Calculated properties

An O atom (bonded to 1 In and 2 Ga; 3.49 Å from the defect) at an O vacancy holding one H (charge -1; as H on metal; the missing O was bonded to 2 Ga and 1 Zn; nearest metals Ga at 1.9 Å, Zn at 2.5 Å, Ga at 2.9 Å, Ga at 3.1 Å and In at 3.6 Å) in InGaZnO4 in the amorphous phase was studied in HSE06 on r2SCAN geometries (remark: such values missed their lab check; a learned potential made the glass; metals trap two of the electrons, and in HSE06 such forms are almost never as stable as charge +1; includes a lasting rearrangement of the glass), where its C_Q (e²qQ/h) of ¹⁷O equals 5.33 MHz.
Within transition-state theory on r2SCAN+rVV10, a single Zn adatom on bare α-quartz SiO2(0001), closed by siloxane bridges (remark: this method missed its lab check on barriers; the prefactor is assumed, and may be tenfold off; only a scale, as the barrier is under 3 kT) is found to have a hopping rate per path in the second easiest direction at 25 °C of 2.4e+12 s⁻¹, a hopping rate per path in the second easiest direction at 100 °C of 3.7e+12 s⁻¹, a hopping rate per path in the second easiest direction at 250 °C of 6.4e+12 s⁻¹ and a hopping rate per path in the second easiest direction at 400 °C of 9.3e+12 s⁻¹.